First-principles data

## Lu5Ge3 (space group P63/mcm, no. 193)
r2SCAN meta-GGA results
ratio of the second-greatest to the greatest of the three principal plasma energies: 0.91
share of sunlight that a flat surface absorbs: 52 %
transmittance of daylight through a film 10 nm thick: 23 %
plasmonic quality −ε1/ε2 at 250 nm: 0.00
reflectance at 250 nm: 36 %
contrast of the reflectance between polarisations at 250 nm: 6 points

## Zn3CuBa3 (space group C2/m, no. 12)
r2SCAN meta-GGA results
ratio of the second-greatest to the greatest of the three principal plasma energies: 0.90
share of sunlight that a flat surface absorbs: 37 %
transmittance of daylight through a film 200 nm thick: 0.00 %
plasmonic quality −ε1/ε2 at 555 nm: 0.74
reflectance at 555 nm: 60 %
contrast of the reflectance between polarisations at 555 nm: 12 points

## La3MgO (space group Pm-3m)
r²SCAN+rVV10 results
ratio of the second-greatest to the greatest of the three principal plasma energies: 1
share of sunlight that a flat surface absorbs: 37 %
transmittance of daylight through a film 200 nm thick: 0.00 %
plasmonic quality −ε1/ε2 at 555 nm: 0.79
reflectance at 555 nm: 67 %
contrast of the reflectance between polarisations at 555 nm: 0 points

## Al4FeMn3 (space group P4/mmm, no. 123)
r2SCAN meta-GGA results
ratio of the second-greatest to the greatest of the three principal plasma energies: 0.75
share of sunlight that a flat surface absorbs: 44 %
transmittance of daylight through a film 10 nm thick: 27 %
plasmonic quality −ε1/ε2 at 555 nm: 0.00
reflectance at 555 nm: 49 %
contrast of the reflectance between polarisations at 555 nm: 7 points